{"compound": "a-In–Ga–Zn–O with cation ratio In:Ga:Zn = 2:1:2", "system": "O atom (neighbours Ga at 1.89 Å (which has 5 O), Zn at 1.90 Å (4 O), Zn at 1.91 Å (5 O); 3.95 Å from the defect) at an O vacancy (charge 0; the missing O was bonded to 1 In and 3 Zn; nearest metals Zn at 1.5 Å, In at 1.9 Å, Zn at 2.3 Å, Zn at 2.5 Å and Zn at 3.7 Å)", "method": "r²SCAN with half a core hole", "remark": "such values missed their lab check; a learned potential made the glass", "O K-edge absorption onset shift relative to the same atom without the defect [eV]": 0.17, "shift in the center of gravity of the O K-edge absorption relative to the same atom without the defect [eV]": 0.46}
{"compound": "amorphous In-Ga oxide (In:Ga = 2:1)", "system": "O atom (neighbours Ga at 1.84 Å (which has 4 O), Ga at 2.05 Å (5 O), In at 2.21 Å (6 O), In at 2.43 Å (6 O); 2.68 Å from the defect) at an O vacancy (charge 0; the missing O was bonded to 1 In and 2 Ga; nearest metals Ga at 1.5 Å, In at 2.1 Å, Ga at 2.1 Å, In at 3.0 Å and In at 3.5 Å)", "method": "r²SCAN with half a core hole", "remark": "such values missed their lab check; a learned potential made the glass", "O K-edge absorption onset shift relative to the same atom without the defect [eV]": -0.28, "shift in the center of gravity of the O K-edge absorption relative to the same atom without the defect [eV]": -0.04}
{"compound": "amorphous In-Ga-Zn oxide (In:Ga:Zn = 10:1:1)", "system": "O atom (neighbours In at 2.05 Å (which has 6 O), In at 2.10 Å (5 O), In at 2.10 Å (5 O); 2.07 Å from the defect) at an O vacancy (charge +2; the missing O was bonded to 3 In; nearest metals In at 1.8 Å, In at 2.4 Å, In at 2.5 Å, In at 3.2 Å and In at 3.3 Å)", "method": "r²SCAN with a full core hole", "remark": "such values missed their lab check; a learned potential made the glass", "O K-edge absorption onset shift relative to the same atom without the defect [eV]": -0.31, "shift in the center of gravity of the O K-edge absorption relative to the same atom without the defect [eV]": 0.74}
{"compound": "a-GaZnO (Ga:Zn = 1:2)", "system": "O atom (neighbours Ga at 1.88 Å (which has 5 O), Zn at 1.97 Å (4 O), Zn at 1.98 Å (3 O), Zn at 1.98 Å (3 O); 2.61 Å from the defect) at an O vacancy (charge 0; the missing O was bonded to 1 Ga and 2 Zn; nearest metals Ga at 1.5 Å, Zn at 1.5 Å, Zn at 2.1 Å, Ga at 3.2 Å and Zn at 3.4 Å)", "method": "r²SCAN with a full core hole", "remark": "such values missed their lab check; a learned potential made the glass", "O K-edge absorption onset shift relative to the same atom without the defect [eV]": -0.98, "shift in the center of gravity of the O K-edge absorption relative to the same atom without the defect [eV]": 0.10}
{"compound": "amorphous InGaZnO4 of low density (5.53 g/cm³)", "system": "O atom (neighbours Ga at 1.82 Å (which has 4 O), Zn at 1.95 Å (4 O), Ga at 1.96 Å (3 O); 3.04 Å from the defect) at an O vacancy (charge 0; the missing O was bonded to 1 In and 2 Ga; nearest metals Ga at 1.5 Å, In at 1.7 Å, Ga at 2.5 Å, Zn at 3.3 Å and In at 3.4 Å)", "method": "r²SCAN with a full core hole", "remark": "such values missed their lab check; a learned potential made the glass", "O K-edge absorption onset shift relative to the same atom without the defect [eV]": -0.82, "shift in the center of gravity of the O K-edge absorption relative to the same atom without the defect [eV]": 0.39}
{"compound": "a-InGaO (In:Ga = 3:1)", "system": "O atom (neighbours In at 2.03 Å (which has 4 O), In at 2.11 Å (5 O), In at 2.13 Å (6 O); 3.08 Å from the defect) at an O vacancy (charge +2; the missing O was bonded to 2 In and 1 Ga; nearest metals Ga at 2.0 Å, In at 2.5 Å, In at 3.0 Å, In at 3.2 Å and Ga at 3.4 Å)", "method": "LAK with a full core hole on r²SCAN geometries", "remark": "such values missed their lab check; a learned potential made the glass; includes a lasting rearrangement of the glass", "O K-edge absorption onset shift relative to the same atom without the defect [eV]": -0.80, "shift in the center of gravity of the O K-edge absorption relative to the same atom without the defect [eV]": 0.06}
{"compound": "a-GaZnO (Ga:Zn = 5:1)", "system": "O atom (of a hydroxyl; neighbours Ga at 1.96 Å (which has 5 O), Ga at 1.97 Å (5 O); H at 1.005 Å; 1.01 Å from the defect) at interstitial H (charge +1; as a hydroxyl; nearest metals Ga at 2.3 Å, Ga at 2.4 Å, Ga at 2.5 Å, Ga at 2.6 Å and Ga at 3.4 Å)", "method": "r²SCAN with half a core hole", "remark": "such values missed their lab check; a learned potential made the glass; includes a lasting rearrangement of the glass", "O K-edge absorption onset shift relative to the same atom without the defect [eV]": 1.61, "shift in the center of gravity of the O K-edge absorption relative to the same atom without the defect [eV]": 1.30}
{"compound": "amorphous In-Ga oxide (In:Ga = 1:2)", "system": "O atom (neighbours In at 1.99 Å (which has 4 O), In at 2.02 Å (5 O), Ga at 2.05 Å (5 O); 2.85 Å from the defect) at an O vacancy (charge +2; the missing O was bonded to 1 In and 2 Ga; nearest metals Ga at 2.4 Å, In at 2.5 Å, Ga at 2.5 Å, In at 3.1 Å and Ga at 3.6 Å)", "method": "r²SCAN with half a core hole", "remark": "such values missed their lab check; a learned potential made the glass; includes a lasting rearrangement of the glass", "O K-edge absorption onset shift relative to the same atom without the defect [eV]": -1.46, "shift in the center of gravity of the O K-edge absorption relative to the same atom without the defect [eV]": 0.60}